DFT results

1. SnIn(110) surface (P4/mmm), thickness t = 4.7 Å: MACE-MPA-0 (machine-learned potential) surface energy 0.34 J/m2
2. VTiGe<sub>2</sub>Si<sub>2</sub>(100) surface (C2), thickness t = 8.3 Å: r2SCAN meta-GGA (remark: doubtful: it includes the strain energy of another functional's geometry) surface energy 1.63 J/m2
3. FeCo(100) surface (Cmmm), thickness t = 7.0 Å: r2SCAN meta-GGA (remark: doubtful: it includes the strain energy of another functional's geometry) surface energy 2.75 J/m2
4. Al<sub>2</sub>GaN<sub>2</sub>As(100) surface (I-4m2), thickness t = 10.1 Å: r2SCAN meta-GGA (remark: doubtful: it includes the strain energy of another functional's geometry) surface energy 0.84 J/m2
5. Cs<sub>2</sub>FI(11-20) surface (R-3m), thickness t = 9.6 Å: DFT (PBEsol) (remark: doubtful: it includes the strain energy of another functional's geometry) surface energy 0.06 J/m2
6. SnS<sub>2</sub>(001) surface (Fd-3m), thickness t = 7.8 Å: DFT (PBEsol) surface energy 0.38 J/m2
7. Si<sub>4</sub>C<sub>3</sub>Ge(010) surface (Cm), thickness t = 8.0 Å: CHGNet 0.3.0 (machine-learned potential) (remark: doubtful: the cell isn't fully relaxed) surface energy 1.12 J/m2
8. ScAlN2 (P3m1), (11-20) surface, 6.7 Å film: PET-MAD-S 1.6 (machine-learned potential) surface energy 1.62 J/m2
9. Sc2O3 (P-3m1), (0001) surface, 22.2 Å film: DFT (PBE) (remark: doubtful: it includes the strain energy of another functional's geometry) surface energy 0.31 J/m2
10. alpha-CdSO4 (Pmn21), (100) surface, 9.8 Å film: r2SCAN meta-GGA surface energy 0.48 J/m2
11. Ge<sub>2</sub>N<sub>2</sub>O(110) surface (Cmc2<sub>1</sub>), thickness t = 9.8 Å: PET-OMat-S (machine-learned potential) surface energy 1.31 J/m2
12. Sn<sub>2</sub>ZnNa<sub>6</sub>(010) surface (C2/m), thickness t = 5.4 Å: PET-OMat-S (machine-learned potential) surface energy 0.25 J/m2
13. Mg2Pb (Fm-3m), (111) surface, 15.9 Å film: r2SCAN meta-GGA (remark: doubtful: it includes the strain energy of another functional's geometry) surface energy 0.46 J/m2
14. Ni3Sn (P63/mmc), (0001) surface, 4.2 Å film: r2SCAN meta-GGA (remark: doubtful: it includes the strain energy of another functional's geometry) surface energy 1.50 J/m2
15. Ni<sub>2</sub>GeSi(010) surface (Pmc2<sub>1</sub>), thickness t = 17.2 Å: DFT (PBEsol) (remark: doubtful: it includes the strain energy of another functional's geometry) surface energy 2.20 J/m2
16. W<sub>2</sub>TaN<sub>3</sub>(11-20) surface (P-6m2), thickness t = 7.3 Å: r2SCAN+SOC (remark: doubtful: it includes the strain energy of another functional's geometry) surface energy 2.15 J/m2
17. ferroelectric LiNbO3 (R3c), (11-20) surface, 5.2 Å film: DFT (PBE) surface energy 0.83 J/m2
18. Cs2S3 (Cmc21), (100) surface, 15.1 Å film: PW91 (remark: doubtful: it includes the strain energy of another functional's geometry) surface energy 0.14 J/m2
19. InScYN<sub>3</sub>(010) surface (Imm2), thickness t = 7.1 Å: DFT (PBEsol) (remark: doubtful: it includes the strain energy of another functional's geometry) surface energy 1.17 J/m2
20. Mn2RuPtP2 (Pmn21), (100) surface, 5.4 Å film: PET-OMat-S (machine-learned potential) surface energy 1.50 J/m2
21. MgCd2ZnS2O2 (Amm2), (110) surface, 3.5 Å film: DFT (PBE) surface energy 0.45 J/m2
22. ZrBaO<sub>3</sub>(100) surface (I4/mcm), thickness t = 11.9 Å: DFT (PBEsol) (remark: doubtful: it includes the strain energy of another functional's geometry) surface energy 1.20 J/m2
23. Na2MnCl4 (Pbam), (010) surface, 18.1 Å film: MACE-MPA-0 (machine-learned potential) surface energy 0.24 J/m2
24. FeB-type TiSi (Pnma), (010) surface, 3.6 Å film: DFT (PBE) surface energy 1.94 J/m2
25. TiHfO<sub>4</sub>(010) surface (Pc), thickness t = 10.5 Å: DFT (PBEsol) surface energy 0.78 J/m2
26. TiWCN (P3m1), (11-20) surface, 4.3 Å film: DFT-LDA surface energy 3.58 J/m2
27. In3PAsSb (Imm2), (100) surface, 4.4 Å film: DFT (PBE) surface energy 0.35 J/m2
28. Ga<sub>4</sub>CoTh(110) surface (Cmcm), thickness t = 4.0 Å: r2SCAN meta-GGA surface energy 1.29 J/m2
29. NiCoSi<sub>4</sub>(11-20) surface (R-3m), thickness t = 5.6 Å: DFT-LDA surface energy 1.93 J/m2
30. Pd2GeSi (Pmn21), (100) surface, 5.2 Å film: DFT (PBE) (remark: doubtful: it includes the strain energy of another functional's geometry) surface energy 1.14 J/m2
31. MgZn2-type Mg<sub>2</sub>Ba(10-10) surface, thickness t = 11.4 Å: r2SCAN meta-GGA surface energy 0.48 J/m2
32. hcp Lu(0001) surface, thickness t = 16.1 Å: CHGNet 0.3.0 (machine-learned potential) surface energy 0.69 J/m2